Calculated properties

Ta₂Se (tantalum selenide) (P4/nmm)
functional: LDA
density of electronic states g(E) within roughly 0.4 eV on either side of the Fermi level: 0.599 states/eV per atom

intermetallic FePd₆In (P4/mmm)
functional: r2SCAN+rVV10
density of electronic states g(E) within roughly 0.4 eV on either side of the Fermi level: 0.651 states/eV per atom
spin polarization ratio near the Fermi energy: -17.06 %
highest spin magnetic moment among all atomic sites: 3.605 μB

1T-NbSe₂, Re atom occupying a Nb lattice site (Re(Nb)), sublattice concentration 1/9
functional: BEEF-vdW
density of electronic states g(E) within roughly 0.4 eV on either side of the Fermi level: 0.407 states/eV per atom

ThCr2Si2-type Co₂LaP₂
functional: LDA
density of electronic states g(E) within roughly 0.4 eV on either side of the Fermi level: 0.835 states/eV per atom

intermetallic Sc₃Ir₂CoSn₃ (P6̄2m), neutral Sc-site vacancy (V(Sc)), supercell of 27 atoms
functional: PBEsol
density of electronic states g(E) within roughly 0.4 eV on either side of the Fermi level: 0.620 states/eV per atom
total spin magnetic moment of the cell: 0.000 μB
highest spin magnetic moment among all atomic sites: 0.000 μB

RuWO₅ (ruthenium tungsten oxide) (Amm2), P atom occupying an O lattice site (P(O)) (next to 2 Ru and 1 W), sublattice concentration 1/20
functional: PBEsol
density of electronic states g(E) within roughly 0.4 eV on either side of the Fermi level: 0.257 states/eV per atom

BaCuZnAl (R3m)
functional: v2-sregTM
density of electronic states g(E) within roughly 0.4 eV on either side of the Fermi level: 0.564 states/eV per atom

TaRh3 (P63/mmc)
functional: BEEF-vdW
density of electronic states g(E) within roughly 0.4 eV on either side of the Fermi level: 0.621 states/eV per atom

HfMoPt₄Si₆ (hafnium molybdenum platinum silicide) (Pm), Al atom occupying a Si lattice site (Al(Si)) (next to 2 Hf, 2 Mo and 2 Pt), sublattice concentration 1/12
functional: r2SCAN
density of electronic states g(E) within roughly 0.4 eV on either side of the Fermi level: 0.291 states/eV per atom

AuSnSb (gold tin antimonide) (F4̄3m), Ge atom occupying a Sb lattice site (Ge(Sb)), sublattice concentration 1/8
functional: r2SCAN
density of electronic states g(E) within roughly 0.4 eV on either side of the Fermi level: 0.393 states/eV per atom

intermetallic TaPd₉Ga₂ (P4/mmm), neutral Ta-site vacancy (V(Ta)), supercell of 48 atoms
functional: r2SCAN+SOC
remark: doubtful
density of electronic states g(E) within roughly 0.4 eV on either side of the Fermi level: 0.567 states/eV per atom

Cu₃SbSe₄ (Pmn2₁), Bi atom occupying a Se lattice site (Bi(Se)) (site 1 of 3), sublattice concentration 1/16
functional: r2SCAN+SOC
density of electronic states g(E) within roughly 0.4 eV on either side of the Fermi level: 0.429 states/eV per atom

AlZnV₃TiC₂ (Cm)
functional: r2SCAN
density of electronic states g(E) within roughly 0.4 eV on either side of the Fermi level: 0.508 states/eV per atom
enthalpy of mixing ΔH_mix from the P6̄m2 end members V₄ZnAlC₂ and Ti₄ZnAlC₂: -4.347 meV per atom

Ca₃Ga₃Si (calcium gallium silicide) (P1̄), neutral Ca-site vacancy (V(Ca)) (8-fold site), supercell of 28 atoms
functional: HLE17
density of electronic states g(E) within roughly 0.4 eV on either side of the Fermi level: 0.510 states/eV per atom

Co₂AlSi (cobalt aluminum silicide) (Fm3̄m)
functional: HISS
density of electronic states g(E) within roughly 0.4 eV on either side of the Fermi level: 0.208 states/eV per atom
spin polarization ratio near the Fermi energy: 14.68 %
highest spin magnetic moment among all atomic sites: 0.988 μB

intermetallic La₅AuSn₂ (Pbam), Sb atom occupying a Sn lattice site (Sb(Sn)), x_Sb = 25%
functional: r2SCAN+D3(BJ)
density of electronic states g(E) within roughly 0.4 eV on either side of the Fermi level: 0.942 states/eV per atom